When the etch step (*NH)(*O)2SiF + HF(g) → (*O)2SiF2···*NH2 (HF adding across the Si-N back bond; NH in place of one of the site's O neighbours) on hydroxylated α-cristobalite SiO2(101) with 4.9 single silanols per nm² (in-plane supercell area: 1.63 nm2) is calculated with RPBE//r2SCAN+rVV10 (remark: r2SCAN+rVV10 missed its lab check on barriers), the activation barrier (from the adsorbed state) is 1.07 eV, the transition-state energy (relative to the separated reactants) is 0.81 eV and the reverse barrier is 0.68 eV.